{"compound": "KTlF4", "space_group": "P31", "method": "r2SCAN shifted to the HSE06 gap", "onset of direct absorption at 1 per μm [eV]": 4.72, "computed onset above band gap [eV]": 0.36, "onset of direct absorption at 10 per μm [eV]": 5.19, "direct absorption at 589 nm [per μm]": 0.00, "efficiency of an ideal solar cell 0.5 μm thick by direct absorption [%]": 0.0}
{"compound": "Rb5YO4", "space_group": "No. 59", "method": "r2SCAN+rVV10 shifted to the HSE06 gap", "onset of direct absorption at 1 per μm [eV]": 4.09, "computed onset above band gap [eV]": 0.92, "onset of direct absorption at 10 per μm [eV]": 4.60, "direct absorption at 589 nm [per μm]": 0.00, "efficiency of an ideal solar cell 0.5 μm thick by direct absorption [%]": 0.3}
{"compound": "CH10AlFN2O6P2", "space_group": "No. 63", "method": "r2SCAN+rVV10 shifted to the HSE06 gap", "onset of direct absorption at 1 per μm [eV]": 7.69, "computed onset above band gap [eV]": 0.35, "onset of direct absorption at 10 per μm [eV]": 8.66, "direct absorption at 589 nm [per μm]": 0.00, "efficiency of an ideal solar cell 0.5 μm thick by direct absorption [%]": 0.0}
{"compound": "SrPdWO6", "space_group": "No. 149", "method": "r2SCAN shifted to the HSE06 gap", "onset of direct absorption at 1 per μm [eV]": 3.32, "computed onset above band gap [eV]": 0.14, "onset of direct absorption at 10 per μm [eV]": 3.54, "direct absorption at 589 nm [per μm]": 0.00, "efficiency of an ideal solar cell 0.5 μm thick by direct absorption [%]": 2.1}
{"compound": "Rb3LaCl6", "space_group": "No. 148", "method": "r2SCAN+rVV10 shifted to the HSE06 gap", "onset of direct absorption at 1 per μm [eV]": 6.67, "computed onset above band gap [eV]": 0.11, "onset of direct absorption at 10 per μm [eV]": 6.71, "direct absorption at 589 nm [per μm]": 0.00, "efficiency of an ideal solar cell 0.5 μm thick by direct absorption [%]": 0.0}
{"compound": "Cs2S", "space_group": "No. 194", "method": "r2SCAN+rVV10 shifted to the HSE06 gap", "onset of direct absorption at 1 per μm [eV]": 3.63, "computed onset above band gap [eV]": 0.39, "onset of direct absorption at 10 per μm [eV]": 4.11, "direct absorption at 589 nm [per μm]": 0.00, "efficiency of an ideal solar cell 0.5 μm thick by direct absorption [%]": 1.0}
{"compound": "LiRaYO3", "space_group": "Cmcm", "method": "r2SCAN shifted to the HSE06 gap", "onset of direct absorption at 1 per μm [eV]": 5.00, "computed onset above band gap [eV]": 0.40, "onset of direct absorption at 10 per μm [eV]": 6.16, "direct absorption at 589 nm [per μm]": 0.00, "efficiency of an ideal solar cell 0.5 μm thick by direct absorption [%]": 0.0}
{"compound": "EuIBr", "space_group": "No. 62", "method": "r2SCAN+rVV10 shifted to the HSE06 gap", "onset of direct absorption at 1 per μm [eV]": 3.28, "computed onset above band gap [eV]": 0.18, "onset of direct absorption at 10 per μm [eV]": 4.30, "direct absorption at 589 nm [per μm]": 0.00, "efficiency of an ideal solar cell 0.5 μm thick by direct absorption [%]": 2.2}
{"compound": "Ra2SrPoO6", "space_group": "R-3", "method": "r2SCAN shifted to the HSE06 gap", "onset of direct absorption at 1 per μm [eV]": 3.81, "computed onset above band gap [eV]": 0.47, "onset of direct absorption at 10 per μm [eV]": 4.19, "direct absorption at 589 nm [per μm]": 0.00, "efficiency of an ideal solar cell 0.5 μm thick by direct absorption [%]": 0.5}
{"compound": "C18H34MgN4O14", "space_group": "P-1", "method": "r2SCAN+rVV10 shifted to the HSE06 gap", "onset of direct absorption at 1 per μm [eV]": 4.25, "computed onset above band gap [eV]": 0.08, "onset of direct absorption at 10 per μm [eV]": 4.26, "direct absorption at 589 nm [per μm]": 0.00, "efficiency of an ideal solar cell 0.5 μm thick by direct absorption [%]": 0.0}
{"compound": "zavaritskite (BiOF)", "method": "r2SCAN shifted to the HSE06 gap + SOC", "onset of direct absorption at 1 per μm [eV]": 4.57, "computed onset above band gap [eV]": 0.53, "onset of direct absorption at 10 per μm [eV]": 5.12, "direct absorption at 589 nm [per μm]": 0.00, "efficiency of an ideal solar cell 0.5 μm thick by direct absorption [%]": 0.0}
{"compound": "Rb2HoGaI6", "space_group": "R-3", "method": "r2SCAN+rVV10 shifted to the HSE06 gap", "remark": "4f levels left out", "onset of direct absorption at 1 per μm [eV]": 3.36, "computed onset above band gap [eV]": 0.00, "onset of direct absorption at 10 per μm [eV]": 3.60, "direct absorption at 589 nm [per μm]": 0.00, "efficiency of an ideal solar cell 0.5 μm thick by direct absorption [%]": 1.9}